First-principles data

DFT (r2SCAN) run on BaZn (Pm-3m) finished: magnetic moment = 0.0 μB per atom
Boltzmann equation in r2SCAN run on MgGa2Te4 (I-4, no. 82) finished: off-diagonal share of the lattice thermal conductivity at 300 K from r2SCAN Boltzmann transport = 1.00 %, ratio of largest to smallest principal lattice thermal conductivity at 300 K from the phonon Boltzmann equation at the r²SCAN level = 1.42, lattice thermal conductivity along the least conductive direction at 300 K (BTE, r2SCAN) = 3.92 W m⁻¹ K⁻¹, average frequency-normalised phonon linewidth at 300 K (Boltzmann transport, r2SCAN) = 0.84 %, mean κ_lat at T = 300 K obtained by solving the phonon Boltzmann equation with r2SCAN force constants = 4.47 W m⁻¹ K⁻¹, average lattice thermal conductivity at 300 K for a grain size of 20 nm (r2SCAN) = 1.26 W m⁻¹ K⁻¹
hybrid DFT (HSE06) run on CaY2Te4 (P2/m) finished: BTE-calculated κ_latt in the direction of easiest heat flow at 300 K (DFT-HSE06) = 3.94 W m⁻¹ K⁻¹, HSE06 gain in phonon thermal conductivity at 300 K on removing isotope scattering = 1.67 %
TASK run on La2Ce2O7 (Fd-3m, no. 227) finished: calculated bandgap energy = 2.8 eV
r2SCAN+DMFT at 600 K with no U on the anions, paramagnetic, at long wavelengths run on V(PO4)(OH) (P-1, no. 2) finished: static electronic refractive index (DFT+DMFT) = 2.095
PET-MAD, on structures that it relaxed and DFT didn't run on Ni7GaAs2 (I4/mmm), (001) surface (remark: on the Ni side of (001)) finished: activation energy for dissociative chemisorption of H2(g) (ML potential energies and geometries) = 0.00 eV
PBEsol, with the gap widened to HSE06's run on BaHoAgSe3 (Cmcm, no. 63) (remark: 4f levels left out) finished: ε_∞ (scissor-corrected to the HSE06 gap) = 6.7, total (electronic + ionic) dielectric constant with the gap shifted to that of HSE06 = 18.2
DFT (r2SCAN) run on Mn4RuGe (Cmmm, no. 65) finished: magnetic moment = 0.0 μB per atom
derived from Eliashberg theory (on r2SCAN's linear response, with PBEsol's spin-orbit correction) run on Sc2GaSn3 (I41/amd, no. 141) finished: superconducting thermodynamic critical field B_c at T = 0 K = 5 mT
linear response in r2SCAN run on Zr4CuO2 (Cmcm, no. 63) finished: electron-phonon interaction constant λ = 0.51
r2SCAN+U run on CuMg14ZnO16 (Cmmm, no. 65) finished: calculated bandgap energy = 1.2 eV
r2SCAN+rVV10 run on TmAgTe2 (P-3m1, no. 164) finished: compression modulus = 57 GPa
DFT (r2SCAN) run on Ca3PdSi3 (C2/m) finished: magnetic moment = 0.0 μB per atom
DFT (r2SCAN) run on Ba2NbN3 (C2/c, no. 15) finished: κ_L along a at 300 K (BTE, r2SCAN) = 2.23 W m⁻¹ K⁻¹, BTE-calculated b-direction phonon thermal conductivity κ_ph at 300 K in r2SCAN = 1.66 W m⁻¹ K⁻¹, lattice thermal conductivity along [001] at 300 K obtained by solving the BTE with r2SCAN force constants = 1.73 W m⁻¹ K⁻¹, phonon mean free path at which the normalized cumulative κ_L reaches 0.5 (BTE with r2SCAN, T = 300 K) = 22.7 nm, average lattice thermal conductivity κ_L at 300 K without isotope scattering (Boltzmann transport equation, r2SCAN) = 1.88 W m⁻¹ K⁻¹, four-phonon contribution to the total scattering rate of heat-carrying phonons at 300 K (BTE, r2SCAN) = 8.6 %
r2SCAN+rVV10 run on CsSmMnSe3 (Cmcm), (010) surface finished: specific surface energy = 0.4 J/m^2
DFT (r2SCAN) run on Y2SbSe (R-3m, no. 166) finished: V/N = 27 A^3/atom
r2SCAN+rVV10 run on Ge2SiS6 (C2/c) finished: V/N = 23 A^3/atom
hybrid DFT (HSE06) run on PbSnS2 (Pmc21, no. 26) finished: calculated bandgap energy = 1.2 eV; vs measured: PbSnS2 (Pnma): optical gap 1.05 eV
r2SCAN+U run on Bi2CuFeO6 (P21/c, no. 14) finished: largest site-resolved magnetic moment = 3.82 μ_B, μ_0M = 0.30 T, energetic preference for ferromagnetism over the lowest-lying alternative ordering = 96 meV per magnetic atom
r2SCAN+rVV10 with independent particles and HSE06's gap, where absorption reaches 1 per μm run on Cu3TaTeS3 (R3m, no. 160) (remark: by direct transitions alone, 0.62 eV above the indirect gap) finished: photon energy at α = 1 × 10⁴ cm⁻¹ = 3.01 eV
DFT (r2SCAN) run on SrCu4Si2 (Cmmm, no. 65) finished: V/N = 16 A^3/atom
DFT (r2SCAN) run on K2ZrTeO6 (Fm-3m, no. 225) finished: optical dielectric constant calculated with r2SCAN = 3.94
DFT (r2SCAN) run on KScSe2 (R-3m) finished: shear modulus = 29 GPa, modulus of elasticity = 71 GPa
DFT (r2SCAN) run on SnO2 (I-42d, no. 122) finished: compression modulus = 13 GPa; vs measured: SnO2 (cassiterite, P42/mnm): bulk modulus 200 GPa (isothermal)
r2SCAN+rVV10 run on CsNaAg2Te2 (P-3m1, no. 164) finished: formation energy = -0.7 eV per atom
DFT (r2SCAN) run on Co7ZnN2 (Fm-3m) finished: mass density = 8.22 g/cm^3, energy relative to competing phases = 39 meV per atom, cohesive energy = 4.40 eV per atom, density of states at the Fermi level = 0.54 per eV per atom
r2SCAN's bands fitted to HSE06's (with spin-orbit coupling) run on KCuS (Pnma, no. 62) finished: E_g of the adopted band structure in HSE06 with spin-orbit interaction = 3.07 eV
hybrid DFT (HSE06) run on Cu2HgSiTe2Se2 (Fmm2) finished: calculated minimum direct band gap = 0.86 eV
hybrid DFT (HSE06) run on Ba2In2O5 (Ima2), temperature: 300 finished: c-axis κ_l at T = 300 K obtained by solving the BTE at the HSE06 level = 2.68 W m⁻¹ K⁻¹
G₀W₀@r2SCAN, with spin-orbit coupling where it matters, averaged at 300 K, over all directions run on K2Ti4O9 (C2/m) finished: mean effective mass of conduction electrons from one-shot GW = 2.97 m₀
DFT (r2SCAN) run on Ta3Nb7 (C2/m) finished: spectral bandwidth of optical hyperbolicity = 0.00 eV, C* = 4, color coordinate L* = 75.3, a* (+ red, − green) = 2, CIELAB yellow-blue coordinate b* = -4, minimum plasma frequency over polarization directions = 7.51 eV
r2SCAN+rVV10 run on Mg2In2Se5 (P-3m1, no. 164) finished: compression modulus = 38 GPa